Computed values

| Formula | Case | Theory | Attractive force drawing Si back to the surface after 5.67 fs [eV/Å] | Attractive force drawing Si back to the surface after 11.76 fs [eV/Å] | Attractive force drawing Si back to the surface after 17.34 fs [eV/Å] | Attractive force drawing Si back to the surface after 25 fs [eV/Å] | Attractive force drawing Si back to the surface after 33.74 fs [eV/Å] | Attractive force drawing Si back to the surface after 42.36 fs [eV/Å] |
|---|---|---|---|---|---|---|---|---|
| fully OH-terminated Si(111) surface | recoil ejection of Si from the surface, kick along the outward normal to the Si atom, which has 4 Si-Si bonds to the surface and lies 2.92 Å below the highest atom, 1.15 nm² cell at 0 K, one trajectory after a recoil of 13.62 eV | r²SCAN molecular dynamics | 3.78 | 3.93 | 4.73 | 2.49 | 1.75 | 2.29 |